Simulation summary

Fe2PdNi in P4/mmm, tetragonal by EAM (force field) (remark: doubtful: it relaxed to a cell whose proportions differ from the given one's by over 8%) -> lowest Γ-point phonon frequency excluding acoustic modes (imaginary reported as negative) 60.47 cm^-1